Simulation summary

crystal, space group, theory, a [Å], length of lattice vector c [Å]
Pd₂NiP, I4̄, DFT-PBE, 9.547, 4.702